Calculated properties

With transition-state theory on rev-vdW-DF2//r2SCAN+rVV10, we obtain for the reaction N-H* + AlCl3 → N-AlCl2* + HCl (first ligand exchange) on β-Si3N4(0001) with 6.0 NH2 and 6.0 NH per nm² (1.50 nm² cell) (remark: r2SCAN+rVV10 missed its lab check on barriers; the products lie above the transition state; the saddle may be that of another motion) a common logarithm of the rate constant in s⁻¹ for the adsorbed reactant to cross the barrier at 100 °C of -3.6, a common logarithm of the rate constant in s⁻¹ for the adsorbed reactant to cross the barrier at 200 °C of -0.1, a common logarithm of the rate constant in s⁻¹ for the adsorbed reactant to cross the barrier at 300 °C of 2.2 and a common logarithm of the rate constant in s⁻¹ for the adsorbed reactant to cross the barrier at 400 °C of 3.9.
With transition-state theory on r2SCAN+rVV10, we obtain for the reaction SiHCl3(g) → SiHCl2* + Cl* (dissociative adsorption; SiHCl2 goes to the Ge atom and Cl to the Si atom) at two neighbouring rebonded atoms at a step's foot (bare Si and bare Ge) on otherwise H-covered Si(001)-(2×1) with SB steps (rebonded) (surface cell area 4.73 nm²) (remark: this method missed its lab check on barriers) a common logarithm of the rate constant in s⁻¹ for the adsorbed reactant to cross the barrier at 800 °C of 11.0 and a common logarithm of the rate constant in s⁻¹ for the adsorbed reactant to cross the barrier at 1000 °C of 11.2.
With transition-state theory on r2SCAN+rVV10, we obtain for the reaction F* + H* → HF(g) (recombinative desorption) at neighbouring atoms of two dimers in one row (Si-F and Si-H) on clean Si(001)-(2×1) apart from the reaction site (surface cell area 2.36 nm²) (remark: this method missed its lab check on barriers; the products lie above the transition state) a log10 k (k in s⁻¹) at 400 °C of -8.1, a log10 k (k in s⁻¹) at 600 °C of -3.2, a log10 k (k in s⁻¹) at 800 °C of -0.2 and a log10 k (k in s⁻¹) at 1000 °C of 1.9.
Calculations on the reaction C2H5* + H* → C2H6(g) (recombinative desorption) at two bonded surface atoms (Ga-C2H5 and N-H) on otherwise unpassivated GaN(11$\bar{2}$0) surface (surface cell area 1.14 nm²) with transition-state theory on HSE06-D3(BJ)//r2SCAN+rVV10 (remark: r2SCAN+rVV10 missed its lab check on barriers) yield a log10 k (k in s⁻¹) at 700 °C of 3.0, a log10 k (k in s⁻¹) at 900 °C of 4.7 and a log10 k (k in s⁻¹) at 1100 °C of 6.0.
Calculations on the etch step (*O)3SiCl + HF(g) + H2O(g) → (*O)2SiClF + *OH + H2O(g) (HF breaking the Si-O back bond, with H2O as the proton's relay) on SiO$_{2}$(101) surface in the α-cristobalite phase with a silanol number of 4.9 OH/nm² (single silanols) (1.63 nm² supercell) with transition-state theory on r2SCAN+rVV10 (remark: this method missed its lab check on barriers; a higher saddle may lie on the way; a lower path may exist) yield a log10 of the rate constant in s⁻¹ for passage from the adsorbed state through the TS at 25 °C of -14.4, a log10 of the rate constant in s⁻¹ for passage from the adsorbed state through the TS at 250 °C of -3.2 and a log10 of the rate constant in s⁻¹ for passage from the adsorbed state through the TS at 600 °C of 2.8.
With transition-state theory on r2SCAN+rVV10, we obtain for the reaction H2O → OH* + H* (dissociative adsorption) on uncovered Ir(111) surface (surface cell area 1.02 nm²) (remark: this method missed its lab check on barriers) a common logarithm of the rate constant in s⁻¹ for the adsorbed reactant to cross the barrier at 300 °C of 5.7 and a common logarithm of the rate constant in s⁻¹ for the adsorbed reactant to cross the barrier at 400 °C of 6.6.
Calculations on the reaction O-MoF5* + H2O → O-MoF4(OH)* + HF (co-reactant's ligand exchange; following O-H* + MoF6 → O-MoF5* + HF; the grafted Mo is bonded to one O of the surface) on α-phase Al$_{2}$O$_{3}$(0001) surface after hydroxylation, with an areal density of bridging OH of 15.3 nm⁻² (surface cell area 1.37 nm²) with transition-state theory on ωB97M-V//r2SCAN+rVV10 (remark: r2SCAN+rVV10 missed its lab check on barriers; the saddle may be that of another motion) yield a common logarithm of the rate constant in s⁻¹ for the adsorbed reactant to cross the barrier at 300 °C of 3.2 and a common logarithm of the rate constant in s⁻¹ for the adsorbed reactant to cross the barrier at 400 °C of 4.1.
With transition-state theory on RPBE//r2SCAN+rVV10, we obtain for the reaction H* + H* → H2(g) (recombinative desorption) at neighbouring atoms of two dimers in one row (Si-H and Si-H) on otherwise clean 2×1-reconstructed Si(001) with the first atom's dimer partner replaced by one C atom (surface cell area 2.36 nm²) (remark: r2SCAN+rVV10 missed its lab check on barriers) a log10 k (k in s⁻¹) at 400 °C of -0.9, a log10 k (k in s⁻¹) at 600 °C of 2.4, a log10 k (k in s⁻¹) at 800 °C of 4.4 and a log10 k (k in s⁻¹) at 1000 °C of 5.9.
Calculations on the reaction BH3(g) → BH2* + H* (dissociative adsorption) at the two atoms of one dimer (bare Ge and bare Ge) on clean Ge(001)-2×1 at an in-plane strain of −1.5% (surface cell area 2.48 nm²) with transition-state theory on rev-vdW-DF2//r2SCAN+rVV10 (remark: r2SCAN+rVV10 missed its lab check on barriers) yield a common logarithm of the rate constant in s⁻¹ for the adsorbed reactant to cross the barrier at 300 °C of 11.6, a common logarithm of the rate constant in s⁻¹ for the adsorbed reactant to cross the barrier at 400 °C of 11.8 and a common logarithm of the rate constant in s⁻¹ for the adsorbed reactant to cross the barrier at 500 °C of 12.0.
With transition-state theory on rev-vdW-DF2//r2SCAN+rVV10, we obtain for the etch step *Co + *Cl → CoCl(g) (the Co is an adatom, and takes Cl from the terrace) on Co(0001) + 1.2 Cl nm⁻² (terrace) (surface unit cell of 0.84 nm²) (remark: not checked against measurements; the products lie above the transition state) a log10 k for crossing the barrier at 25 °C (k in s⁻¹) of 6.4, a log10 k for crossing the barrier at 250 °C (k in s⁻¹) of 9.2 and a log10 k for crossing the barrier at 600 °C (k in s⁻¹) of 10.7.
Calculations on the etch step *WCl4 + *Cl → WCl5(g) (the W is an adatom, and takes Cl from the terrace) on W(110) with 5.3 Cl per nm² on its terrace (1.13 nm² cell) with transition-state theory on r2SCAN+rVV10 (remark: not checked against measurements; a higher saddle may lie on the way; the products lie above the transition state) yield a log10 k for crossing the barrier at 25 °C (k in s⁻¹) of 2.6, a log10 k for crossing the barrier at 250 °C (k in s⁻¹) of 6.9 and a log10 k for crossing the barrier at 600 °C (k in s⁻¹) of 9.2.